Q: What does EAM (force field) give for CoPt (Pm-3m) (remark: doubtful: the cell is unstable against strain in DFT)?
A: The isotropic shear modulus μ (Hill approximation) is 40.95 GPa, the aggregate Young's modulus Y (VRH) is 116.1 GPa, the C11 is 245.7 GPa, the C12 is 226.7 GPa and the C44 is 95.86 GPa.
Experimentally, CoPt (phase not stated) has a Young's modulus of 196.13 GPa (tempered after quenching, partly ordered).

Q: What does MACE-MPA-0 (machine-learned potential) give for FePdCoMn (P4mm)?
A: The isotropic shear modulus μ (Hill approximation) is 52.51 GPa, the aggregate Young's modulus Y (VRH) is 139.3 GPa and the isotropic Poisson ratio (VRH) is 0.326.

Task: estimate the BLYP result for cubic barium titanate (Pm-3m).
Answer: isotropic shear modulus μ (Hill approximation) 98.86 GPa, aggregate Young's modulus Y (VRH) 244.1 GPa, C11 259.6 GPa, C12 99.84 GPa and C44 114.0 GPa
Experiment gives it a Young's modulus of 120 GPa (cubic, ceramic, above Tc), a C11 of 214 GPa (cubic), a C12 of 140 GPa (cubic) and a C44 of 108 GPa (cubic, single crystal, paraelectric phase). Experiment gives BaTiO3 (P4mm) a shear modulus of 38 GPa (ceramic, 298 K, about 99% dense, ultrasonic).

Task: estimate the PET-OMAD-S (machine-learned potential) result for TaLi7O6 (R3).
Answer: isotropic shear modulus μ (Hill approximation) 63.24 GPa, aggregate Young's modulus Y (VRH) 155.8 GPa, C11 167.7 GPa, C12 52.95 GPa, C13 62.40 GPa and C33 180.3 GPa

Task: estimate the PET-OMAD-S (machine-learned potential) result for Al2Ta3Nb3 (R32).
Answer: isotropic shear modulus μ (Hill approximation) 56.57 GPa, aggregate Young's modulus Y (VRH) 151.2 GPa, C11 225.1 GPa, C12 111.4 GPa, C13 125.0 GPa and C33 211.0 GPa

Task: estimate the SevenNet-l3i5 (machine-learned potential) result for Ga4P2AsSb (Pmm2).
Answer: isotropic shear modulus μ (Hill approximation) 32.34 GPa and aggregate Young's modulus Y (VRH) 82.52 GPa

Task: estimate the PET-MAD-S 1.6+D3(BJ) (machine-learned potential) result for Ca2Mg4SbBi3 (Cm).
Answer: isotropic shear modulus μ (Hill approximation) 24.92 GPa and aggregate Young's modulus Y (VRH) 61.09 GPa

Task: estimate the MACE-MPA-0 (machine-learned potential) result for Nb4Ta2C3 (C2/m) (C2/m-type order, 50% pairs of dissimilar atoms).
Answer: isotropic shear modulus μ (Hill approximation) 98.78 GPa, aggregate Young's modulus Y (VRH) 262.1 GPa, isotropic Poisson ratio (VRH) 0.327, polycrystalline longitudinal sound velocity 6.146 km/s, transverse wave speed c_T in a polycrystalline solid 3.119 km/s and Debye temperature from elastic constants 432.0 K

Q: What does PET-MAD-S 1.6 (machine-learned potential) give for Al4NP3 (R3m)?
A: The isotropic shear modulus μ (Hill approximation) is 51.43 GPa, the aggregate Young's modulus Y (VRH) is 131.1 GPa, the C11 is 158.7 GPa, the C12 is 68.52 GPa, the C13 is 49.26 GPa and the C33 is 223.2 GPa.

Task: estimate the MACE-MPA-0 (machine-learned potential) result for Sn2HfSiO8 (C2/m).
Answer: isotropic shear modulus μ (Hill approximation) 102.8 GPa, aggregate Young's modulus Y (VRH) 262.2 GPa, isotropic Poisson ratio (VRH) 0.276, polycrystalline longitudinal sound velocity 6.890 km/s, transverse wave speed c_T in a polycrystalline solid 3.835 km/s and Debye temperature from elastic constants 566.1 K

Task: estimate the PET-OMat-S (machine-learned potential) result for TiNiSi4 (F222).
Answer: isotropic shear modulus μ (Hill approximation) 38.83 GPa and aggregate Young's modulus Y (VRH) 106.3 GPa

Q: What does SevenNet-0 (machine-learned potential) give for Ag2Ba2PAs (P-6m2)?
A: The isotropic shear modulus μ (Hill approximation) is 20.80 GPa, the aggregate Young's modulus Y (VRH) is 54.25 GPa, the C11 is 90.29 GPa, the C12 is 42.23 GPa, the C13 is 27.82 GPa and the C33 is 56.14 GPa.

Q: What does SevenNet-0 (machine-learned potential) give for ScInSe3 (P63/mmc)?
A: The isotropic shear modulus μ (Hill approximation) is 7.73 GPa, the aggregate Young's modulus Y (VRH) is 22.14 GPa, the C11 is 67.68 GPa, the C12 is 65.99 GPa, the C13 is 33.16 GPa and the C33 is 94.76 GPa.

Q: What does DFT (LDA) give for Pd2AuAg (Fm-3m)?
A: The isotropic shear modulus μ (Hill approximation) is 34.19 GPa, the aggregate Young's modulus Y (VRH) is 96.74 GPa, the C11 is 191.4 GPa, the C12 is 188.2 GPa, the C44 is 106.4 GPa and the isotropic Poisson ratio (VRH) is 0.415.

Task: estimate the PET-OMAD-S+D3(BJ) (machine-learned potential) result for Cd3STe2 (P3m1).
Answer: isotropic shear modulus μ (Hill approximation) 14.11 GPa, aggregate Young's modulus Y (VRH) 38.67 GPa, C11 72.76 GPa, C12 38.84 GPa, C13 36.08 GPa and C33 80.04 GPa

Q: What does AM05 give for rock-salt TlBr (Fm-3m) (on the lattice of TlCl)?
A: The isotropic shear modulus μ (Hill approximation) is 9.28 GPa, the aggregate Young's modulus Y (VRH) is 25.63 GPa, the C11 is 84.74 GPa, the C12 is 11.46 GPa and the C44 is 1.76 GPa.
Experimentally, unstrained TlBr (Pm-3m) has a shear modulus of 8.8 GPa and a Young's modulus of 24 GPa.

Q: What does PET-OMAD-S (machine-learned potential) give for Sr (strontium) (C2/m)?
A: The isotropic shear modulus μ (Hill approximation) is 6.22 GPa, the aggregate Young's modulus Y (VRH) is 15.85 GPa, the energy relative to the face-centred cubic (fcc) structure is 4.08 meV atom⁻¹, the isotropic Poisson ratio (VRH) is 0.274, the polycrystalline longitudinal sound velocity is 2.673 km/s and the transverse wave speed c_T in a polycrystalline solid is 1.492 km/s.
As measured, Sr (Fm-3m) has a transverse speed of sound of 1520 m/s, or 1.52 km/s. As measured, Sr (fcc, Fm-3m) has a Young's modulus of 16 GPa and a Poisson's ratio of 0.28 (polycrystal, derived from measured elastic moduli). As measured, Sr (α (A1), Fm-3m) has a shear modulus of 6.03 GPa (298 K). As measured, Sr (α (Cu type, fcc), Fm-3m) has a longitudinal speed of sound of 2780 m/s.

Q: What does PET-OMat-S (machine-learned potential) give for Al2B3As5 (R3m)?
A: The isotropic shear modulus μ (Hill approximation) is 56.95 GPa, the aggregate Young's modulus Y (VRH) is 141.3 GPa, the C11 is 163.8 GPa, the C12 is 41.00 GPa, the C13 is 49.20 GPa and the C33 is 221.8 GPa.

Task: estimate the DFT-PBEsol result for Ca2RbCsI6 (P4/mmm) (using the CsRbPb2I6 cell parameters).
Answer: isotropic shear modulus μ (Hill approximation) 6.62 GPa, aggregate Young's modulus Y (VRH) 16.61 GPa, C11 25.57 GPa, C12 4.15 GPa and C13 4.10 GPa

Q: What does MACE-MPA-0 (machine-learned potential) give for In4P3As (R-3m)?
A: The isotropic shear modulus μ (Hill approximation) is 32.65 GPa, the aggregate Young's modulus Y (VRH) is 85.46 GPa, the C11 is 117.4 GPa, the C12 is 52.16 GPa, the C13 is 56.19 GPa and the C33 is 107.5 GPa.

Q: What does PET-OMat-S (machine-learned potential) give for Zn3O4 (Fd-3m)?
A: The isotropic shear modulus μ (Hill approximation) is 33.23 GPa, the aggregate Young's modulus Y (VRH) is 92.04 GPa, the C11 is 160.4 GPa, the C12 is 119.5 GPa and the C44 is 46.08 GPa.

Q: What does PET-OMat-S (machine-learned potential) give for Sn2NiPd (Pmn21)?
A: The isotropic shear modulus μ (Hill approximation) is 29.93 GPa and the aggregate Young's modulus Y (VRH) is 81.52 GPa.

Task: estimate the DFT-r2SCAN result for PbTiO3 (lead titanate) (Pm-3m) (under 20 GPa).
Answer: isotropic shear modulus μ (Hill approximation) 132.0 GPa, aggregate Young's modulus Y (VRH) 341.7 GPa, C11 469.2 GPa, C12 180.8 GPa and C44 124.4 GPa
Experiment gives PbTiO3 (P4mm) at ambient pressure a Young's modulus of 81 GPa (298 K). Experiment gives PbTiO3 (cubic paraelectric, Pm-3m) at ambient pressure a C11 of 234 GPa (783 K) and a C44 of 62 GPa (783 K).

Task: estimate the PET-OMat-S (machine-learned potential) result for Ru4GeSi3 (R3).
Answer: isotropic shear modulus μ (Hill approximation) 82.87 GPa, aggregate Young's modulus Y (VRH) 216.7 GPa, C11 321.0 GPa, C12 133.2 GPa, C13 110.7 GPa and C33 335.4 GPa

Task: estimate the PET-OMat-S (machine-learned potential) result for Fe2WB4 (Immm).
Answer: isotropic shear modulus μ (Hill approximation) 168.3 GPa, aggregate Young's modulus Y (VRH) 424.1 GPa, isotropic Poisson ratio (VRH) 0.260, polycrystalline longitudinal sound velocity 7.325 km/s, transverse wave speed c_T in a polycrystalline solid 4.173 km/s and Debye temperature from elastic constants 681.6 K

Q: What does DFT-PBE give for Ru2Ba3KO9 (P63/mmc)?
A: The isotropic shear modulus μ (Hill approximation) is 28.27 GPa, the aggregate Young's modulus Y (VRH) is 70.71 GPa, the C11 is 111.9 GPa, the C12 is 47.45 GPa, the C13 is 24.48 GPa and the C33 is 51.28 GPa.

Q: What does DFT-PBEsol give for In2PAs (P-4m2)?
A: The isotropic shear modulus μ (Hill approximation) is 29.47 GPa, the aggregate Young's modulus Y (VRH) is 76.21 GPa, the C11 is 107.3 GPa, the C12 is 28.68 GPa, the C13 is 48.39 GPa and the C33 is 86.69 GPa.

Task: estimate the SevenNet-0 (machine-learned potential) result for V4NbTa (F-43m).
Answer: isotropic shear modulus μ (Hill approximation) 47.26 GPa, aggregate Young's modulus Y (VRH) 131.8 GPa, C11 265.3 GPa, C12 179.3 GPa, C44 50.34 GPa and isotropic Poisson ratio (VRH) 0.394

Task: estimate the SevenNet-l3i5 (machine-learned potential) result for CdSnN2 (P3m1).
Answer: isotropic shear modulus μ (Hill approximation) 35.07 GPa, aggregate Young's modulus Y (VRH) 95.10 GPa, C11 154.1 GPa, C12 88.83 GPa, C13 76.74 GPa and C33 200.6 GPa

Q: What does PET-OMat-S (machine-learned potential) give for Ni3Pd3GeSi2 (P-6)?
A: The isotropic shear modulus μ (Hill approximation) is 58.09 GPa, the aggregate Young's modulus Y (VRH) is 156.7 GPa, the C11 is 244.4 GPa, the C12 is 134.2 GPa, the C13 is 150.5 GPa and the C33 is 198.3 GPa.

Q: What does MACE-MPA-0 (machine-learned potential) give for VTi2Hf2N5 (C2/m)?
A: The isotropic shear modulus μ (Hill approximation) is 128.1 GPa, the aggregate Young's modulus Y (VRH) is 325.9 GPa, the isotropic Poisson ratio (VRH) is 0.272, the polycrystalline longitudinal sound velocity is 6.688 km/s, the transverse wave speed c_T in a polycrystalline solid is 3.743 km/s and the Debye temperature from elastic constants is 568.0 K.

Q: What does DFT-PBEsol give for elpasolite LaLiCs2I6?
A: The isotropic shear modulus μ (Hill approximation) is 7.35 GPa, the aggregate Young's modulus Y (VRH) is 18.98 GPa, the C11 is 26.92 GPa, the C12 is 9.33 GPa and the C44 is 6.51 GPa.